First-principles data

Q: What does r²SCAN give for Ta_Y in ThSi2-type YSi2 (25% Ta doping)?
A: The average bond length at the dopant site (12 nearest neighbors) is 3.008 Å and the change in average atomic volume is -1.489 %.

Task: estimate the PBEsol result for Eu substituting for Ba in 2H-BaNiO3 [P63/mmc] (1 in 6) (remark: doubtful: the result may have an error that comes from the set-up or the analysis).
Answer: average bond length at the dopant site (12 nearest neighbors) 2.766 Å

Q: What does r²SCAN give for Ca substituting for Ba (site 2 of 2) in Ba3Sc2BiO9 [P-3m1] (1 in 6) (remark: doubtful: the result may have an error that comes from the set-up or the analysis)?
A: The average bond length at the dopant site (12 nearest neighbors) is 2.927 Å.

Task: estimate the r²SCAN result for Ba substituting for Fr in Fr2LiAlF6 [P-3m1] (1 in 6) (remark: doubtful: the result may have an error that comes from the set-up or the analysis).
Answer: average bond length at the dopant site (12 nearest neighbors) 3.050 Å

Task: estimate the PBEsol result for Sc_Ba in double perovskite Ba2InTaO6 (1/8 substitution) (remark: doubtful: the result may have an error that comes from the set-up or the analysis).
Answer: average bond length at the dopant site (12 nearest neighbors) 2.751 Å

Q: What does PBEsol give for Sn_Fe in L12 Fe3Ge (4.17% Sn doping)?
A: The average bond length at the dopant site (12 nearest neighbors) is 2.644 Å and the change in average atomic volume is 2.030 %.

Q: What does r²SCAN give for Ga_Al (site 1 of 2) in Cu3Al [#156] (25% Ga doping)?
A: The average bond length at the dopant site (12 nearest neighbors) is 2.622 Å and the change in average atomic volume is 0.208 %.

Q: What does r²SCAN give for Pt_Ag (next to 2 Ag, 4 Al and 6 Zn) in Ag3Zn4Al2 [#12] (1/12 substitution)?
A: The average bond length at the dopant site (12 nearest neighbors) is 2.756 Å and the change in average atomic volume is -1.192 %.

Q: What does r²SCAN give for Sc substituting for Ba (site 2 of 2) in Ba3W2O9 [R-3m] (1 in 6)?
A: The average bond length at the dopant site (12 nearest neighbors) is 2.854 Å and the change in average atomic volume is -0.949 %.

Task: estimate the r²SCAN result for Si_Ge (12-fold site) in LaGe3 [#166] (11.1% Si doping).
Answer: average bond length at the dopant site (12 nearest neighbors) 3.100 Å and change in average atomic volume -0.988 %

Task: estimate the r²SCAN result for Cu_Rh in L12 NbRh3 (16.7% Cu doping).
Answer: average bond length at the dopant site (12 nearest neighbors) 2.723 Å and change in average atomic volume -1.274 %

Q: What does HSE06 give for Ti_Bi in LaBiAl2O6 [#44] (1/4 substitution) (remark: doubtful: the result may have an error that comes from the set-up or the analysis)?
A: The average bond length at the dopant site (12 nearest neighbors) is 2.557 Å.

Q: What does r²SCAN give for Ge_Ga in Mg9InGa2 [#123] (25% Ge doping)?
A: The average bond length at the dopant site (12 nearest neighbors) is 3.057 Å and the change in average atomic volume is -0.367 %.

Q: What does r²SCAN give for Pt substituting for Fe in hcp Fe [P63/mmc] (1 in 36) (remark: doubtful: the cells may be in different spin or electronic states, so their differences needn't come from the stated change)?
A: The average bond length at the dopant site (12 nearest neighbors) is 2.633 Å.

Q: What does r²SCAN give for Be_Ga in Cr2GaC MAX phase [#194] (1/8 substitution) (remark: doubtful: the cells may be in different spin or electronic states, so their differences needn't come from the stated change)?
A: The average bond length at the dopant site (12 nearest neighbors) is 2.706 Å.

Q: What does r²SCAN give for Zn_Al in beta-Mn-type Mo3Al2C (1/16 substitution) (remark: doubtful: the cells may differ in a second way, such as a distortion that only some of them made, so their differences needn't come from the stated change)?
A: The average bond length at the dopant site (12 nearest neighbors) is 2.803 Å.